DFT results

O vacancy decorated with 2 H atoms in the interfacial region of orthorhombic Hf0.5Zr0.5O2(100) on amorphous SiO2, 0.6 Å from interface 1 on the amorphous SiO2 side by HSE06 (remark: one site in one model) → net spin moment (charge state +1) 1 μB, largest Hirshfeld spin of one atom, on Zr (charge state +1) 0.37 μB